Simulation summary

formula  space group  case  method  remark  result
Br$_{6}$InTl$_{2}$Y  R3, No. 146  cadmium substituting for thallium (site 2 of 2), 1 out of 6  DSH  doubtful  calculated largest energy gap near the Fermi level 1.916 eV
O$_{4}$SrW  C2/c, No. 15  rhodium substituting for tungsten, 1 out of 4  PBE0-1/3  -  calculated occupied-unoccupied gap 3.282 eV; cell spin magnetic moment 1 Bohr magnetons; largest local magnetic moment (spin contribution) 0.420 Bohr magnetons
I$_{12}$RuY$_{7}$  R$\bar{3}$, No. 148  lutetium substituting for yttrium (6-fold site), 1 out of 14  HSE12s  -  cell spin magnetic moment 2 Bohr magnetons; largest local magnetic moment (spin contribution) 0.139 Bohr magnetons
Cd$_{2}$HgTe$_{4}$Zn  Amm2, No. 38  copper substituting for zinc, 1 out of 4  DFT (r2SCAN)  -  lattice parameter a 4.535 Å; length of lattice vector b 9.099 Å; lattice parameter c 12.88 Å; doped-site bond distance d$_{avg}$, averaged over the 4 nearest neighbours 2.617 Å; lattice volume change on a per-atom basis -1.062 %